Calculated properties

BaLaSi2Ge2 (P-3m1) by PET-OMat-S (machine-learned potential) (remark: without LO-TO splitting) -> highest-frequency Γ mode without LO–TO splitting 271 1/cm
tetragonal Ti2Rh (I4/mmm), uniaxial [001] strain of -3% by DFT-PBEsol -> lowest ω_opt(Γ) (< 0 if imaginary) 179.5 1/cm